DFT results

RPBE ΔSCF on r²SCAN+rVV10 geometries predicts that a surface Ta atom (bonded to H and 5 N; 0.6 Å below the adsorbate-free surface's top heavy atom; one of 2 alike) beside intact adsorbed SiH4 on clean (100) facet of the cubic polymorph of TaN (distorted structure) (coverage 0.65 per nm²) (remark: its lab check passed, but had no case like this; the thin slab distorts; the surface is metastable, as it has a lower form; the slab is probably too thin, so it may be 0.4 eV off; its calibration, in a metal, may not carry over; at best metastable, as a reacted form is lower) has a core-level Ta 4f7/2 binding energy (from the Fermi level, calibrated to one measured line) of 23.66 eV.